| Compound | Case | Functional | Remark | Reactant-state energy measured from the neutral passivated site and a gas-phase H₂ molecule at infinite separation [eV] | Energy of the final state with respect to the neutral passivated site alone and a free H₂ molecule [eV] |
|---|---|---|---|---|---|
| Ge•(Si₂Ge) dangling bond near the relaxed Si₀.₅Ge₀.₅(001)/SiO₂ boundary | 0.9 Å into the Si0.5Ge0.5 from interface 1, total charge 0, reaction: Ge-H + H′2 → Ge-H′ + HH′ | HISS | one path at one site in one model; the same calculation in HSE06 missed its lab check | 0.03 | 0.03 |